DFT results

Q: What does LAK on r2SCAN geometries give for an O atom (bonded to 1 In and 2 Ga; 3.13 Å from the defect) at an O vacancy (charge 0; the missing O was bonded to 3 In and 1 Zn; nearest metals In at 1.3 Å, In at 2.1 Å, Zn at 2.2 Å, In at 2.9 Å and Ga at 3.0 Å) in a-InGaZnO4 (remark: such values missed their lab check; a learned potential made the glass)?
A: The ¹⁷O C_Q is 5.26 MHz.